Calculated properties

- tetragonal Mg2Rh5GaB2 in P4/mbm, tetragonal: r²SCAN + SOC (remark: The undoped crystal's own electrons and holes change the coefficient by 10 μV/K or more up to 10²¹ per cm³ at 300 K, up to 10²¹ at 600 K and up to 10²¹ at 900 K, and the second set's often at heavier doping and lower temperature too. Those values hang on the overlap, and on giving electrons and holes the same relaxation time. r2SCAN can close a real gap) undoped Seebeck coefficient α at room temperature (scattering rate ∝ DOS) 7 μV K⁻¹, undoped Seebeck coefficient α at 600 K (scattering rate ∝ DOS) 12 μV K⁻¹